Calculated properties

[r2SCAN] Sc4NiCuSi6 (Fmm2): net magnetic moment μ = 0.00 μB per atom
[r²SCANh] tetragonal ordered Ga0.75Al0.25P (I-42m): net magnetic moment μ = 0.00 μB per atom
[PBEsol] monoclinic Ta8TiW2 (C2/m): net magnetic moment μ = 0.00 μB per atom
[r2SCAN] Zr6P2N (C2/m): net magnetic moment μ = 0.00 μB per atom
[r2SCAN] orthorhombic La3RuSn2 (Pnma): net magnetic moment μ = 0.00 μB per atom
[PBEsol] La24Al7MoO48 (Cm) (remark: the magnetic order is undecided): net magnetic moment μ = 0.04 μB per atom
[vdW-DF-cx] rhombohedral Sb2Se4Si (R3m): net magnetic moment μ = 0.00 μB per atom
[r2SCAN] tetragonal O4RhTa (I4_1md): net magnetic moment μ = 0.00 μB per atom
[r2SCAN] tetragonal Al5Mn2Ta (I4/mmm): net magnetic moment μ = 0.63 μB per atom
[r2SCAN] Y3ReB7 (Cmcm): net magnetic moment μ = 0.00 μB per atom
[r2SCAN] tetragonal NiV (P4/mmm): net magnetic moment μ = 0.00 μB per atom
[r2SCAN] tetragonal AlBrO3Sr2 (P4/nmm): net magnetic moment μ = 0.00 μB per atom
[r2SCAN] cubic ordered Mo3Ge0.5Si0.5 (Pm-3): net magnetic moment μ = 0.00 μB per atom
[r2SCAN] monoclinic Mg2O4Zr (C2/m): net magnetic moment μ = 0.00 μB per atom
[r²SCAN+rVV10] tetragonal Se4SnY5 (I4/m): net magnetic moment μ = 0.00 μB per atom
[r2SCAN] Ti4ZnGe7 (I-4m2): net magnetic moment μ = 0.00 μB per atom